Simulation summary

Formula	System	Functional	Remark	Shortest O–La bond length [Å]	Longest O-La bond distance [Å]
hydroxylated (0001) surface of hexagonal La2O3 with 10.0 OH groups per nm²	surface O atom (bonded to 5 La; 3.3 Å below the adsorbate-free surface's top heavy atom) beside reacted XeF2 (split into Xe (with no bond to the surface) and 2 × F (on La)), 0.83 nm⁻² coverage	r²SCAN+rVV10	one of several forms of this termination; the surface is metastable, as it has a lower form; other products may be lower	2.42	3.09